transition-state theory on rev-vdW-DF2//r²SCAN+rVV10 gives MoO2Cl2 adsorbed on a full inhibitor layer of phenol (bound by phenol → C6H5O* + ½ H2; 2.6 per nm²) on bare Mo(110) surface (A = 1.54 nm², P = 10 Pa) (remark: not checked against measurements; with estimated vibrations) a log10 of the equilibrium fractional coverage by the intact molecule, ignoring reactions (400 °C) of -10.2. transition-state theory on rev-vdW-DF2//r²SCAN+rVV10 gives bis(tert-butylimido)bis(dimethylamido)molybdenum adsorbed on a full inhibitor layer of pyridine (bound by pyridine → C5H4N* + ½ H2; 4.5 per nm²) on clean (100) surface of TiN (A = 1.78 nm², P = 10 Pa) (remark: not checked against measurements; with estimated vibrations) a log10 of the equilibrium fractional coverage by the intact molecule, ignoring reactions (250 °C) of -10.9. transition-state theory on r²SCAN+rVV10 gives butyltrihydroxysilane adsorbed on bare Cu(111) (0.88 nm² cell, gas at 10 Pa) (remark: crowded by its periodic images) a log10 of the equilibrium fractional coverage by the intact molecule, ignoring reactions (250 °C) of -3.6. transition-state theory on rev-vdW-DF2//r²SCAN+rVV10 predicts that bis(cyclopentadienyl)dihydridomolybdenum adsorbed on a full inhibitor layer of butanethiol (bound by BuSH → C4H9* + S* + ½ H2; 2.7 per nm²) on bare W(110) (1.48 nm² cell, gas at 10 Pa) (remark: not checked against measurements; with estimated vibrations) has a log10 of the equilibrium fractional coverage by the intact molecule, ignoring reactions (250 °C) of -7.8. transition-state theory on r²SCAN+rVV10 gives MoCl5 adsorbed on a full inhibitor layer of acetylacetone (enol) (bound by Hacac → C5H7O2* + ½ H2; 2.4 per nm²) on bare Pt(111) (1.67 nm² cell, gas at 10 Pa) (remark: not checked against measurements; with estimated vibrations) a log10 of the equilibrium fractional coverage by the intact molecule, ignoring reactions (400 °C) of -5.9. transition-state theory on ωB97M-V//r²SCAN+rVV10 predicts that tetrakis(tert-butoxo)hafnium adsorbed on a full inhibitor layer of (dimethylamino)trimethylsilane (bound by SiMe3(NMe2) + H* → SiC3H9* + C2H7N; 2.8 per nm²) on amorphous SiO2 surface bearing 4.1 OH groups per nm² (A = 1.45 nm², P = 10 Pa) (remark: not checked against measurements; one patch of a glass that a learned potential made; the slab has a lower form; with estimated vibrations) has a log10 of the equilibrium fractional coverage by the intact molecule, ignoring reactions (250 °C) of -8.9. transition-state theory on optB88-vdW//r²SCAN+rVV10 gives HfCl4 adsorbed on a full inhibitor layer of butylphosphonic acid (bound by BuPO3H2 + OH* → PC4H10O3* + H2O; 3.3 per nm²), less one molecule per cell, on amorphous HfO2 surface bearing 6.7 OH groups per nm² (A = 1.19 nm², P = 10 Pa) (remark: not checked against measurements; one patch of a glass that a learned potential made; with estimated vibrations) a log10 of the equilibrium fractional coverage by the intact molecule, ignoring reactions (250 °C) of 0.0. transition-state theory on rev-vdW-DF2//r²SCAN+rVV10 gives MoO2Cl2 adsorbed on a full inhibitor layer of 2,2,6,6-tetramethyl-3,5-heptanedione (enol) (bound by Hthd + NH2* → C11H19O2* + NH3; 1.7 per nm²) on amorphous Si3N4 surface with 4.3 NH2 nm⁻² and 4.3 NH nm⁻² (A = 1.16 nm², P = 10 Pa) (remark: not checked against measurements; one patch of a glass that a learned potential made; the slab has a lower form; with estimated vibrations) a log10 of the equilibrium fractional coverage by the intact molecule, ignoring reactions (400 °C) of -10.7.